First-principles data

When a neutral missing Li atom in Na2LiIrCl6 (#146) (vs. pure elements, 40 atoms/cell) is calculated with PET-OMat-S (machine-learned potential), the ΔEf is 3.00 eV.

When La substituting for Sr in SrPt2In2 (P21/m) (12.5% La) is calculated with HSE06, the D(E) averaged from about 0.4 eV below to about 0.4 eV above EF is 0.401 states/eV per atom.

We ran r²SCAN on the Ca2Pt2In(100) surface (#15) (9.7 Å thick layer) and found that its mean nearest-neighbour distance is 2.759 Å, its extent of the slab's atomic coordinates along the surface normal is 7.982 Å and its minimum atomic pair distance r_min is 2.608 Å.

We ran r²SCAN on a neutral Al antisite on the Ag site in AgCu2Al2 (#127) (supercell of 40 atoms) and found that its D(E) averaged from about 0.4 eV below to about 0.4 eV above EF is 0.272 states/eV per atom.

When Sr2BiSbO2S3 (#8) is calculated with r²SCAN, the hole conductivity effective mass (directional harmonic mean) is 0.555 m0 and the ΔH_mix relative to Sr2Sb2O2S3 (C2/m) and Sr2Bi2O2S3 (C2/m) is -0.072 meV/atom.

We ran HSE06 on SrPdGa (#189) and found that its theoretical band gap is 0.00 eV.

When the MoPd3(11-20) surface (#166) (11.0 Å thick layer) is calculated with mTASK, the D(E) averaged from about 0.2 eV below to about 0.2 eV above EF is 0.851 states/eV per atom.

When 2H-TaSe2 (P63/mmc) is calculated with rVV10, the D(E) averaged from about 0.4 eV below to about 0.4 eV above EF is 0.676 states/eV per atom.

When the Hf3RhCu2(110) surface (#123) (9.2 Å thick layer) is calculated with HSE12, the D(E) averaged from about 0.2 eV below to about 0.2 eV above EF is 0.576 states/eV per atom.

We ran PBEsol on K2Na2HgAs2 (#166) and found that its theoretical Eg (direct) is 0.700 eV.

When substitutional Pt on the Sn site in cadmium tin phosphide chalcopyrite (substitution level 1/8) is calculated with GAM, the substitution energy is 1.24 eV.

We ran MACE-MPA-0 (machine-learned potential) on the α-osmium tetraphosphide(010) surface (14.0 Å thick layer) and found that its γ_surf is 1.40 J/m².

When the LaRuSn3(100) surface (#107) (9.5 Å thick layer) is calculated with PBEsol (remark: doubtful), the D(E) averaged from about 0.2 eV below to about 0.2 eV above EF is 0.600 states/eV per atom.

When Hf3PtSe8 (#12) is calculated with GW (G0W0 from r²SCAN), the theoretical widest band gap in the vicinity of the Fermi level is 1.002 eV and the theoretical electronic gap between occupied and empty levels is 1.002 eV.

We ran optB86b-vdW on a neutral As vacancy in Al4AsSb3 (I-42m) (32-atom cell) (remark: doubtful) and found that its total spin moment ms of the cell is 0.330 Bohr magnetons and its highest spin moment of any atom is 0.023 Bohr magnetons.

We ran r²SCAN+D3(BJ)-ATM+SOC on ordered Ta0.5Nb1.5Ru (#38) and found that its volume is 16.4 A^3/atom.